Simulation summary

Compound  Case  Method  Remark  Log10 of the rate per molecule in s⁻¹ under 100 Pa of the co-reactant (200 °C)  Log10 of the rate per molecule in s⁻¹ under 100 Pa of the co-reactant (300 °C)  Log10 of the rate per molecule in s⁻¹ under 100 Pa of the co-reactant (400 °C)
gas-phase reaction Zr(NEtMe)4 + H2S → Zr(NEtMe)3(SH) + HNEtMe  -  transition-state theory on PBE0-D3(BJ)  not checked against measurements; the barrier from the reactants' complex may be much higher  2.2  2.1  2.0
gas-phase reaction Ag(iPr-amd) + H2O → Ag(OH) + HiPr-amd  iPr-amd: N,N'-diisopropylacetamidinato  transition-state theory on PBE0-D3(BJ)  not checked against measurements; the saddle lies below the separated products; the reactants first form a complex; the barrier from the reactants' complex may be much higher  2.0  3.0  3.8